Computed values

MEAM (force field) predicts that Co2MnFe6 in R-3, no. 148 has a B_0 of 181 GPa.